HfZrTi2Pd2 in I4/mmm, #139, I4/mmm chemical order, 80% hetero-pairs by BEEF-vdW (remark: doubtful: it includes the strain energy of another functional's geometry) => ΔE relative to the I4/mmm ordered structure (100% unlike pairs) 0.171 meV per atom